DFT results

r2SCAN+rVV10 predicts that SrAuNpTe3 (Cmcm) has a field gradient Vzz (Au) of -6.86 ×10²¹ V/m² and a field gradient's asymmetry (Au) of 0.94. r2SCAN meta-GGA predicts that Sr3Pd3Zn8 (Immm) has a universal anisotropy index of 1.7.